Formula, Symmetry, Case, Method, Atomic volume [Å³ per atom]
IrO3, R-3c, -1% biaxial strain in the (11-20) plane, DFT (PBEsol), 10